Calculated properties

r2SCAN run on Sc2HfZn6 in P6/mmm finished: log moment slope with log volume = 2.11, hydrostatic bulk modulus = 95.6 GPa
r2SCAN run on Pd3Ag in Cmmm finished: log moment slope with log volume = 5.45, hydrostatic bulk modulus = 160 GPa
r2SCAN run on Cr4ZnGaC2 in P-6m2 finished: log moment slope with log volume = 1.17, hydrostatic bulk modulus = 134 GPa
r2SCAN run on La2CoCu2 in C2/m finished: log moment slope with log volume = 1.75, hydrostatic bulk modulus = 55.1 GPa
r2SCAN run on Ba4Ga3Si in Pmm2 finished: log moment slope with log volume = 0.79, hydrostatic bulk modulus = 23.7 GPa
r2SCAN run on Ti in Fmmm finished: log moment slope with log volume = 2.34, hydrostatic bulk modulus = 91.1 GPa; vs experiment: Ti (P63/mmc): bulk modulus = 105.1 GPa (isothermal)
r2SCAN run on CaFeAuP in P4/nmm finished: log moment slope with log volume = 0.90, hydrostatic bulk modulus = 73.4 GPa
r2SCAN run on Ba2ErCu3O7 in Pmmm (remark: 4f moments left out) finished: log moment slope with log volume = 0.06, hydrostatic bulk modulus = 121 GPa
r2SCAN run on FePt6Cu in P4/mmm finished: log moment slope with log volume = 0.71, hydrostatic bulk modulus = 246 GPa
r2SCAN+rVV10 run on Ta2WSe2S4 in P3m1 finished: log moment slope with log volume = 0.67, hydrostatic bulk modulus = 36.0 GPa
r2SCAN run on ScTaNi2Pt4 in Pmm2 finished: log moment slope with log volume = 9.17, hydrostatic bulk modulus = 219 GPa
r2SCAN run on Ca2Ni3IrAs4 in P-4m2 finished: log moment slope with log volume = 3.54, hydrostatic bulk modulus = 116 GPa